Computed values

Q: What does r²SCAN+rVV10 give for the (100) surface of Cu2ZnSiTe4 (space group I-4)?
A: The surface energy σ is 0.72 J m-2.